First-principles data

Zr6AgSn in Pm-3
functional: r²SCAN
density ρ: 7.370 g/cc
average nearest-neighbor distance: 2.843 Å
a: 5.587 Å
average nearest-neighbor distance at the 12-coordinate Ag site: 3.114 Å

Sn3Cd4S3Se4 in R3m
functional: GGA-PBEsol
density ρ: 6.316 g/cc
average nearest-neighbor distance: 2.818 Å
a: 4.011 Å
c-axis lattice parameter: 68.93 Å
average nearest-neighbor distance at the 6-coordinate Cd site: 2.789 Å

BaSr2CaHf2Ti2O12 in R3m
functional: r²SCAN
density ρ: 6.345 g/cc
average nearest-neighbor distance: 2.108 Å
a: 5.676 Å
c-axis lattice parameter: 28.07 Å
average nearest-neighbor distance at the 6-coordinate Hf site: 2.053 Å

SnCd5S3Te3 in Cm
functional: GGA-PBEsol
density ρ: 6.632 g/cc
average nearest-neighbor distance: 2.745 Å
a: 21.12 Å
unit-cell parameter b: 4.061 Å
c-axis lattice parameter: 7.169 Å
angle between the a and c axes of the conventional cell: 109.2 degrees

YTaN2 in P3m1, P3m1 order with 12% unlike pairs
functional: r²SCAN
density ρ: 10.02 g/cc
average nearest-neighbor distance: 2.274 Å
a: 3.227 Å
c-axis lattice parameter: 21.91 Å

rock-salt ZrN in Fm-3m
functional: r²SCAN
density ρ: 7.246 g/cc
average nearest-neighbor distance: 2.293 Å
a: 4.586 Å
average nearest-neighbor distance at the 6-coordinate Zr site: 2.293 Å
measured: density = 7.32 g/cm³ (theoretical density), a = 4.56 Å (NaCl type)

Fe3PtNi12 in P4/mmm
functional: r²SCAN
density ρ: 9.974 g/cc
average nearest-neighbor distance: 2.476 Å
a: 3.549 Å
c-axis lattice parameter: 14.10 Å
average nearest-neighbor distance at the 12-coordinate Pt site: 2.552 Å

Au5GaP in P4/mmm
functional: r²SCAN
density ρ: 14.45 g/cc
average nearest-neighbor distance: 2.690 Å
a: 4.249 Å
c-axis lattice parameter: 6.910 Å
mean first-shell distance ⟨R⟩ for the Au site: 2.795 Å

Ta2CrZn in P4/mmm
functional: r²SCAN
density ρ: 13.04 g/cc
average nearest-neighbor distance: 2.683 Å
a: 3.146 Å
c-axis lattice parameter: 6.169 Å
average nearest-neighbor distance at the 14-coordinate Ta site: 2.887 Å

MnCo2Al2Ga2 in P-4m2
functional: GGA-PBEsol
density ρ: 6.730 g/cc
average nearest-neighbor distance: 2.425 Å

Ti3Si5C8 in P3m1
functional: rev-vdW-DF2
density ρ: 3.442 g/cc
average nearest-neighbor distance: 1.870 Å
a: 2.902 Å
c-axis lattice parameter: 25.15 Å
mean first-shell distance ⟨R⟩ for the Ti site: 2.225 Å

YTi2As3 in I4/mmm
functional: r²SCAN
density ρ: 5.724 g/cc
average nearest-neighbor distance: 2.602 Å
a: 3.848 Å
c-axis lattice parameter: 16.04 Å
average nearest-neighbor distance at the 6-coordinate Ti site: 2.686 Å

LiNi5 in R32, alternating spin-up and spin-down (10-10) planes
functional: GGA-PBEsol
density ρ: 8.040 g/cc
average nearest-neighbor distance: 2.427 Å

TaVW6 in Cmmm
functional: r²SCAN
density ρ: 17.56 g/cc
average nearest-neighbor distance: 2.723 Å
a: 6.322 Å
unit-cell parameter b: 8.942 Å
c-axis lattice parameter: 4.466 Å
average nearest-neighbor distance at the 8-coordinate V site: 2.727 Å

Zr5Cr in Cmmm
functional: r²SCAN
remark: doubtful: the cells may be in different spin or electronic states, so their differences needn't come from the stated change
density ρ: 6.412 g/cc
average nearest-neighbor distance: 2.935 Å
c-axis lattice parameter: 3.536 Å
mean first-shell distance ⟨R⟩ for the Zr site: 3.232 Å

Sc6ZrNb in Pmm2
functional: r²SCAN
density ρ: 4.058 g/cc
average nearest-neighbor distance: 3.124 Å
a: 5.078 Å
unit-cell parameter b: 6.478 Å
c-axis lattice parameter: 5.645 Å
average nearest-neighbor distance at the 12-coordinate Nb site: 3.177 Å